Simulation summary

rutile TiO2 (space group P42/mnm), Ru on Ti's site, charge -1, spin 1/2, about D2h symmetry, nucleus: O with 2 Ti at 1.93 to 1.94 Å and 1 Ru at 2.00 Å, 2.0 Å from the atom with the most spin, mean of 2 alike by r2SCAN on HSE06 geometries (remark: in a test radical the isotropic part was over 25% off the all-electron value) -> ¹⁷O isotropic hyperfine coupling constant -2.54 MHz, ¹⁷O dipolar hyperfine coupling T (A∥ = a$_{iso}$ + 2T) -6.51 MHz
monoclinic HfO$_{2}$ (space group P2$_{1}$/c), iridium interstitial (Ir$_\text{i}$), charge 0, spin 1/2, about C1 symmetry, nucleus: O with 4 Hf at 2.06 to 2.38 Å, 2.54 Å from the atom with the most spin by hybrid DFT (HSE06) (remark: this charge is never the stable one) -> ¹⁷O isotropic hyperfine coupling constant -9.04 MHz, ¹⁷O dipolar hyperfine coupling T (A∥ = a$_{iso}$ + 2T) -2.53 MHz, ¹⁷O C$_{Q}$ -1.05 MHz, η$_{EFG}$ 0.52, net unpaired spin inside the atomic Voronoi polyhedron 0.017 electrons, s contribution to the site's PAW-sphere spin magnetisation 0.001 electrons
sinoite (Si$_{2}$N$_{2}$O), boron–nitrogen defect pair (BSi–NO), charge +1, spin 1/2, about C1 symmetry, nucleus: O with 2 Si at 1.60 to 1.64 Å, 4.02 Å from the atom with the most spin by DD-PBE0 on HSE06 geometries -> ¹⁷O isotropic hyperfine coupling constant -0.74 MHz, ¹⁷O dipolar hyperfine coupling T (A∥ = a$_{iso}$ + 2T) -1.14 MHz, ¹⁷O C$_{Q}$ -5.46 MHz, net unpaired spin inside the atomic Voronoi polyhedron 0.005 electrons
alpha-Al$_{2}$O$_{3}$ (space group R$\bar{3}$c), mercury substitutional on aluminum (HgAl), charge +1, spin 1, about C3 symmetry, nucleus: O with 4 Al at 1.84 to 2.01 Å, 4.2 Å from the atom with the most spin, mean of 3 alike by hybrid DFT (HSE06) -> ¹⁷O isotropic hyperfine coupling constant -3.17 MHz, ¹⁷O dipolar hyperfine coupling T (A∥ = a$_{iso}$ + 2T) -1.96 MHz, ¹⁷O C$_{Q}$ 2.13 MHz, η$_{EFG}$ 0.78, net unpaired spin inside the atomic Voronoi polyhedron 0.021 electrons, s contribution to the site's PAW-sphere spin magnetisation 0.001 electrons
HfZrO$_{4}$ (hafnium zirconium oxide) (space group Pc), fluorine–nitrogen defect pair (FO–NO), polar orthorhombic phase, Hf and Zr in alternate (001) planes, charge -1, spin 1/2, on the O site with 1 Hf and 2 Zr at a mean 2.11 Å and the O site with 2 Hf and 2 Zr at a mean 2.19 Å, about C1 symmetry, nucleus: O with 2 Hf at 2.13 to 2.18 Å and 2 Zr at 2.14 to 2.18 Å, 2.18 Å from the atom with the most spin by hybrid DFT (HSE06) -> ¹⁷O isotropic hyperfine coupling constant -2.08 MHz, ¹⁷O dipolar hyperfine coupling T (A∥ = a$_{iso}$ + 2T) -6.57 MHz, ¹⁷O C$_{Q}$ -0.79 MHz, η$_{EFG}$ 0.68, net unpaired spin inside the atomic Voronoi polyhedron 0.080 electrons, l = 1 component of the spin population in the atom's PAW sphere 0.019 electrons
monoclinic ZrO$_{2}$, platinum substitutional on zirconium (PtZr), charge +2, spin 1, about C1 symmetry, nucleus: O with 3 Zr at 2.05 to 2.20 Å, 2.76 Å from the atom with the most spin by hybrid DFT (HSE06) (remark: a lower, rearranged state exists) -> ¹⁷O isotropic hyperfine coupling constant -4.08 MHz, ¹⁷O dipolar hyperfine coupling T (A∥ = a$_{iso}$ + 2T) -4.00 MHz, net unpaired spin inside the atomic Voronoi polyhedron 0.044 electrons, s contribution to the site's PAW-sphere spin magnetisation 0.001 electrons, l = 1 component of the spin population in the atom's PAW sphere 0.041 electrons
cubic diamond (C), germanium–oxygen defect pair (GeC–OC), charge +1, spin 1/2, about Cs symmetry, nucleus: O with 2 C at 1.47 Å and 1 Ge at 1.77 Å, part of the defect, 2.09 Å from the atom with the most spin by DD-PBE0 on HSE06 geometries -> ¹⁷O isotropic hyperfine coupling constant -209 MHz, ¹⁷O dipolar hyperfine coupling T (A∥ = a$_{iso}$ + 2T) -11.5 MHz, ¹⁷O C$_{Q}$ 10.1 MHz, net unpaired spin inside the atomic Voronoi polyhedron 0.087 electrons
HfSiO4 (space group I41/amd), Ti on Hf's site, charge +1, spin 1/2, about C1 symmetry, nucleus: O with 1 Si at 1.65 Å and 2 Hf at 2.17 to 2.26 Å, 2.41 Å from the atom with the most spin by PBEsol on HSE06 geometries -> ¹⁷O isotropic hyperfine coupling constant -20.5 MHz, ¹⁷O dipolar hyperfine coupling T (A∥ = a$_{iso}$ + 2T) -33.0 MHz, ¹⁷O C$_{Q}$ 2.55 MHz, net unpaired spin inside the atomic Voronoi polyhedron 0.209 electrons
MgO (magnesium oxide), sodium–sodium defect pair (NaMg–NaMg), charge 0, spin 1, about D2h symmetry, nucleus: O with 5 Mg at 2.04 to 2.12 Å and 1 Na at 2.19 Å, 3.15 Å from the atom with the most spin, mean of 4 alike by PBEsol on HSE06 geometries (remark: HSE06, which gave the structure, may spread the hole too far; not a gapped ground state in this method) -> ¹⁷O isotropic hyperfine coupling constant -0.58 MHz, ¹⁷O dipolar hyperfine coupling T (A∥ = a$_{iso}$ + 2T) -2.23 MHz, ¹⁷O C$_{Q}$ 0.61 MHz, net unpaired spin inside the atomic Voronoi polyhedron 0.056 electrons
hexagonal La$_{2}$O$_{3}$ (space group P$\bar{3}$m1), scandium substitutional on lanthanum (ScLa), charge +1, spin 1/2, about Cs symmetry, nucleus: O with 1 Sc at 2.01 Å and 3 La at 2.45 to 2.62 Å, 3.01 Å from the atom with the most spin, mean of 2 alike by DD-PBE0 on HSE06 geometries -> ¹⁷O isotropic hyperfine coupling constant -5.51 MHz, ¹⁷O dipolar hyperfine coupling T (A∥ = a$_{iso}$ + 2T) -7.95 MHz, ¹⁷O C$_{Q}$ -1.23 MHz, net unpaired spin inside the atomic Voronoi polyhedron 0.045 electrons
wurtzite ZnO (space group P63mc), Li on Zn's site next to S on O's site, charge 0, spin 1/2, about Cs symmetry, nucleus: O with 4 Zn at 1.95 to 1.99 Å, 3.29 Å from the atom with the most spin, mean of 2 alike by r2SCAN on HSE06 geometries (remark: this charge is never the stable one; in a test radical the isotropic part was over 25% off the all-electron value) -> ¹⁷O isotropic hyperfine coupling constant -2.62 MHz, ¹⁷O dipolar hyperfine coupling T (A∥ = a$_{iso}$ + 2T) -3.93 MHz
tetragonal SrTiO3 (space group I4/mcm), Ru on Ti's site, charge +2, spin 1, about C1 symmetry, nucleus: O with 1 Ru at 1.91 Å, 1 Ti at 2.09 Å and 3 Sr at 2.75 to 2.79 Å, 1.91 Å from the atom with the most spin by r2SCAN on HSE06 geometries (remark: some of the distortion may be the host's own; in a test radical the isotropic part was over 25% off the all-electron value) -> ¹⁷O isotropic hyperfine coupling constant -9.90 MHz, ¹⁷O dipolar hyperfine coupling T (A∥ = a$_{iso}$ + 2T) 7.11 MHz